- Ti in place of one Si atom in the top plane of the Si/Ti-terminated C54-TiSi2(131) surface, axes a < b < c: BEEF-vdW on rescaled rev-vdW-DF2 geometries (remark: the same calculation in rev-vdW-DF2 missed its lab check on pure metals) substitution energy (Ti taken from solid Ti, Si returned to solid Si) 0.92 eV, segregation energy (from the like site 4.6 Å deep, negative if this site is favored) 0.07 eV
- Zn_Al in CoAl(110) (Al/Co-terminated, site depth 2.1 Å): rev-vdW-DF2 (remark: this method missed its lab check on pure metals; run without spin, though it may be magnetic) substitution energy (Zn taken from solid Zn, Al returned to solid Al) 1.28 eV, segregation energy (from the like site 4.1 Å deep, negative if this site is favored) 0.07 eV
- Ag_Ta in Al₃Ta(110) (Al-terminated, site depth 1.3 Å), off-site relaxation of Ag: RPBE on rescaled rev-vdW-DF2 geometries (remark: the same calculation in rev-vdW-DF2 missed its lab check on pure metals) substitution energy (Ag taken from solid Ag, Ta returned to solid Ta) 1.17 eV, segregation energy (from the like site 4.0 Å deep, negative if this site is favored) -0.43 eV
- Ni-terminated δ-Ni₂Si(100) with O substituted for one Si atom 0.6 Å below the surface, indices refer to a cell with b < a < c: RPBE on rescaled rev-vdW-DF2 geometries (remark: the same calculation in rev-vdW-DF2 missed its lab check on pure metals; the clean slab may be magnetic) substitution energy (O taken from gaseous H2O minus H2, Si returned to solid Si) 2.52 eV
- substitutional W at a site 1.8 Å below the Ir(100) surface: BEEF-vdW on rescaled rev-vdW-DF2 geometries (remark: the same calculation in rev-vdW-DF2 missed its lab check on pure metals; the real surface reconstructs, unlike this one) substitution energy (W taken from solid W, Ir returned to solid Ir) -1.41 eV, segregation energy (from the like site 3.8 Å deep, negative if this site is favored) -0.50 eV
- Br_Mo defect 3.1 Å beneath the Si-terminated surface of tetragonal MoSi₂(112), off-site relaxation of Br: rev-vdW-DF2 (remark: this method missed its lab check on pure metals; metastable, as a structure with a displaced host atom lies over 1 eV lower) substitution energy (Br taken from gaseous HBr minus ½ H2, Mo returned to solid Mo) 5.83 eV
- substitutional Sb atom in the top layer of Cu(100): BEEF-vdW on rescaled rev-vdW-DF2 geometries (remark: the same calculation in rev-vdW-DF2 missed its lab check on pure metals) substitution energy (Sb taken from gaseous SbH3 minus 3/2 H2, Cu returned to solid Cu) -2.20 eV, segregation energy (from the like site 5.4 Å deep, negative if this site is favored) -1.34 eV
- O_Ni in NiSi(111) (Ni/Si-terminated, site depth 1.7 Å), axis convention b < a < c, O relaxes away from the substitutional site: rev-vdW-DF2 (remark: this method missed its lab check on pure metals; metastable, as the impurity lies lower away from the site) substitution energy (O taken from gaseous H2O minus H2, Ni returned to ferromagnetic solid Ni) 0.90 eV
- iodine incorporated at one Si lattice site 1.5 Å beneath the CoSi₂(111) surface (Si-terminated): BEEF-vdW on rescaled rev-vdW-DF2 geometries (remark: the same calculation in rev-vdW-DF2 missed its lab check on pure metals; the thin clean slab is slightly more stable with its upper planes slid; metastable, as the impurity lies over 1 eV lower away from the site) substitution energy (I taken from gaseous HI minus ½ H2, Si returned to solid Si) 3.55 eV, segregation energy (from the like site 6.1 Å deep, negative if this site is favored) -0.07 eV
- I_Nb in NbSi₂(101̄2) (Si-terminated, site depth 1.2 Å), off-site relaxation of I: RPBE on rescaled rev-vdW-DF2 geometries (remark: the same calculation in rev-vdW-DF2 missed its lab check on pure metals; a host atom moved far off its site) substitution energy (I taken from gaseous HI minus ½ H2, Nb returned to solid Nb) 1.67 eV
- Ir substituting for one Al atom in the top layer of Al/Sc-terminated Al₃Sc(111): rev-vdW-DF2 (remark: this method missed its lab check on pure metals) substitution energy (Ir taken from solid Ir, Al returned to solid Al) -0.41 eV, segregation energy (from the like site 4.9 Å deep, negative if this site is favored) 0.50 eV
- Hf_Ta in TaSi₂(101̄2) (Si-terminated, site depth 3.3 Å): BEEF-vdW on rescaled rev-vdW-DF2 geometries (remark: the same calculation in rev-vdW-DF2 missed its lab check on pure metals) substitution energy (Hf taken from solid Hf, Ta returned to solid Ta) 0.00 eV, segregation energy (from the like site 4.2 Å deep, negative if this site is favored) -0.07 eV
- Ru substituting for one Si atom at a depth of 2.5 Å in Si-terminated tetragonal WSi₂(112): rev-vdW-DF2 (remark: this method missed its lab check on pure metals) substitution energy (Ru taken from solid Ru, Si returned to solid Si) 1.81 eV, segregation energy (from the like site 4.4 Å deep, negative if this site is favored) -0.59 eV
- substitutional S at a site 2.4 Å below the Al(111) surface, off-site relaxation of S: RPBE on rescaled rev-vdW-DF2 geometries (remark: the same calculation in rev-vdW-DF2 missed its lab check on pure metals) substitution energy (S taken from gaseous H2S minus H2, Al returned to solid Al) 0.63 eV, segregation energy (from the like site 4.7 Å deep, negative if this site is favored) -0.23 eV
- hafnium substituted for one ruthenium atom 4.2 Å beneath the CsCl-type RuSi(110) surface terminated by both ruthenium and silicon: RPBE on rescaled rev-vdW-DF2 geometries (remark: the same calculation in rev-vdW-DF2 missed its lab check on pure metals) substitution energy (Hf taken from solid Hf, Ru returned to solid Ru) 1.68 eV
- tin incorporated at one Si lattice site 2.7 Å beneath the IrSi(011) surface (Si-terminated), indices refer to a cell with b < a < c: RPBE on rescaled rev-vdW-DF2 geometries (remark: the same calculation in rev-vdW-DF2 missed its lab check on pure metals) substitution energy (Sn taken from solid α-Sn, Si returned to solid Si) 1.55 eV